Computed values

| Crystal | Space group | Case | Theory | Remark | Result |
|---|---|---|---|---|---|
| Mo2C (molybdenum hemicarbide) | Pbcn, orthorhombic | V in solid solution, chemical potentials bounded by the elemental phases or spontaneous vacancy formation, competing compounds not considered | RPBE on r²SCAN geometries | not checked against measurements | equilibrium interstitial diffusion activation energy Q in the Mo-rich limit, measured from its lowest-energy site 5.62 eV; equilibrium interstitial diffusion activation energy Q in the C-rich limit, measured from its lowest-energy site 5.89 eV |
| CuAl | C2/m, monoclinic | F randomly substituted for Cu, 12% of Cu sites, equivalent to 6.0 per 100 total lattice sites | PBEsol | many defects may have changed form on relaxing | electronic density of states at the Fermi energy, N(EF) 0.23 states/(eV atom) |
| reactant complex of the gas-phase ligand exchange Ta((CH3)3CN)(N(CH3)2)3 + Al(CH3)3 → Ta((CH3)3CN)(N(CH3)2)2(CH3) + Al(N(CH3)2)(CH3)2 | - | calculated as a singlet | ωB97X-D3(BJ) | - | entropy minus the summed entropies of the isolated reactants, all at 1 bar and 298 K -205.1 J/(mol K); total Hirshfeld charge of the reactant 1 fragment 0.34 e |
| wurtzite aluminium nitride | - | Sr dopant on an Al site, charge 0, spin 1/2, about Cs symmetry, nucleus: N with 4 Al at 1.85 to 1.90 Å, 2.73 Å from the atom with the most spin, mean of 2 alike | r²SCAN on HSE06 geometries | in a test radical the isotropic part was over 25% off the all-electron value | isotropic part of the nitrogen-14 hyperfine tensor 4.89 MHz; dipolar hyperfine coupling T of ¹⁴N (A∥ = A_iso + 2T) 3.30 MHz |
| Al:HfO2 in the antipolar Pbca phase, 12.5 cation% Al, with compensating V_O on 3.12% of O sites | - | coherent with the (111) plane of the polar phase at 0% biaxial strain, in its own most stable orientation, one SQS supercell (Hf28Al4O62) | r²SCAN+rVV10 | not checked against measurements | shortest pseudocubic lattice parameter 4.968 angstrom; middle pseudocubic lattice parameter 5.018 angstrom; longest cell edge in the pseudocubic setting 5.203 angstrom |
| OH-terminated α-cristobalite SiO2(101) with 4.9 single Si-OH groups per nm² | - | band of the Si-O stretch of OH bonded to Si (mixed with the motion of the slab's own bonds; bend of OH bonded to Si; the higher in wavenumber of 2 such; 2 modes per cell) at the reacting site after the step O-HfBr3* + H2O → O-HfBr2(OH)* + HBr (earlier: HfBr4 binds at O-H and loses Br as HBr), 1.6 nm² supercell | PBEsol | not checked against measurements; the product may have lower forms | per-cell infrared absorption intensity for light polarized normal to the surface 8.9 km/mol |
| clean (111) surface of germanium in its 2×2 adatom reconstruction | - | reaction SiH3Cl(g) → SiH2Cl* + H* (dissociative adsorption; SiH2Cl goes to the Ge rest atom and H to the Ge adatom) at an adatom and the nearest rest atom (bare Ge and bare Ge), surface cell area 1.66 nm² | transition-state theory on rev-vdW-DF2//r²SCAN+rVV10 | r2SCAN+rVV10 missed its lab check on barriers | log10 r (r in s⁻¹ per free site), from the gas phase at 1 Torr and 300 °C -2.4; log10 r (r in s⁻¹ per free site), from the gas phase at 1 Torr and 400 °C -1.8; log10 r (r in s⁻¹ per free site), from the gas phase at 1 Torr and 500 °C -1.4; base-10 logarithm of the rate constant (s⁻¹) at 300 °C, with the adsorbed state as the initial state 5.0; base-10 logarithm of the rate constant (s⁻¹) at 400 °C, with the adsorbed state as the initial state 5.9; base-10 logarithm of the rate constant (s⁻¹) at 500 °C, with the adsorbed state as the initial state 6.5 |
| hydroxyl-covered (0001) face of alpha-Al2O3 bearing 15.3 bridged OH groups per square nanometre | - | Cl atom (bonded to 2 Al; accepting an H bond from O) of intact adsorbed Al2Cl6, surface coverage 0.73 nm⁻² | HSE06 ΔSCF on r²SCAN+rVV10 geometries | not checked against measurements; partly dissociated, with a bond stretched by over 18% | XPS chemical shift of Cl 2p3/2 vs. Cl bonded to 2 Al in Al2Cl6(g) -4.40 eV |
| bare (010)-oriented β-Ga2O3 surface | - | surface Ga atom (bonded to 3 O, and to N of the adsorbate; 0.3 Å below the adsorbate-free surface's top heavy atom) beside reacted SiH(NMe2)3 (split into C4H12N2Si (on Ga and O), H (on Ga) and C2H6N (on Ga)), surface coverage 0.73 nm⁻² | r²SCAN ΔSCF on r²SCAN+rVV10 geometries | its lab check passed, but had no case like this; the surface is metastable, as it has a lower form; its calibration, in a metal, may not carry over; other products may be lower | Ga 2p3/2 binding energy (referenced to the vacuum level of the adsorbate-free surface, calibrated to one measured line) 1123.21 eV |
| outward N diffusion at NiAl(100) (Al-terminated) | - | least strongly bound atom of the N adlayer (4.5 nm⁻², 3 per cell), from its lowest-energy site within 2.15 Å below the surface to its lowest-energy adsorption site, other adatoms remaining on the surface | r²SCAN+rVV10 on rescaled rev-vdW-DF2 geometries | not checked against measurements | Ea (overall, without ZPE) 0.03 eV |
| InAlP2 | P-4m2, tetragonal | Re dopant on an Al site, chemical potentials referenced to the elemental phases | rev-vdW-DF2 with HSE06 band edges | not checked against measurements | energy of defect formation with the Fermi level at the gap centre 3.25 eV; defect charge state q (EF at midgap) 0.00 e |
| the aqueous cleavage of the Si-O bond of Si(OH)F2-OSiH3 (a cluster model of SiO2) by acid hydrolysis with H3O⁺ | - | no further explicit waters, etchant at 1 mol/L, associative path | ωB97M-V/SMD//B3LYP-D4 | this method missed its lab check; with so few waters the separated reactants lie too high, so the etchant seems too reactive | electronic energy of the reactant complex relative to the isolated reactants -28.4 kJ mol⁻¹; ΔEel(separated reactants → TS1, Si–O formation + H transfer) 51.3 kJ mol⁻¹; electronic energy of the adduct intermediate relative to the separated reactants 13.1 kJ mol⁻¹; relative electronic energy of transition state 2 (Si-O scission and H transfer, separated reactants as zero) 51.8 kJ mol⁻¹; ΔE_elec of the product complex vs. separated reactants 13.1 kJ mol⁻¹ |
| Na-doped CdTe (F-43m, 4.5×10²⁰ cm⁻³, 3.12% of Cd sites substituted) | - | ordered doping with neutral centers, lattice parameters constrained to undoped r2SCAN+rVV10 values, excluding spin-orbit coupling | HSE06 on r²SCAN geometries | this method missed its lab check | BM shift (undoped host, RBA, same hole density p) 0.262 eV; m_opt (pristine host, rigid-band model, equal hole density) 0.593 m_e; unscreened intraband plasma energy ħω_p of the dopant-free host with the Fermi level rigidly shifted to the same hole density 1.02 eV |
| reaction Zr(CH3O)(MeCp)(CH3)* → Zr(CH3O)(MeCp)* + CH3* on Si-terminated ZrSi2(021) (axes c < a < b) | - | - | harmonic transition-state theory on optB88-vdW//rev-vdW-DF2 | the same calculation in rev-vdW-DF2 missed its lab check on barriers; DFT didn't follow the whole path | log10 of the forward rate coefficient in s⁻¹ at 200 °C 8.4; log10 of the forward rate coefficient in s⁻¹ at 300 °C 9.1; log10 of the forward rate coefficient in s⁻¹ at 400 °C 9.6; base-10 logarithm of the per-site reverse rate constant in s⁻¹ at 300 °C and unit coverages 0.5 |
| gaseous SiH3(OEt) | - | name: ethoxysilane | binary-encounter-Bethe (BEB) theory on G0W0 levels//ωB97X-D3(BJ) | not checked against measurements | electron-impact TICS at 12 eV 0.118 Å²; electron-impact TICS at 15 eV 1.14 Å²; electron-impact TICS at 20 eV 3.76 Å²; electron-impact TICS at 30 eV 7.73 Å²; electron-impact TICS at 50 eV 10.9 Å²; electron-impact TICS at 70 eV 11.6 Å² |
| migration of Mg atoms along the symmetric Σ7 [-111] tilt grain boundary on the (321) plane in fcc Rh | - | - | PBEsol | the same calculation in r2SCAN missed its lab check | segregation energy from the Rh lattice interior, most stable bulk site as reference (negative = stable segregation) -0.21 eV |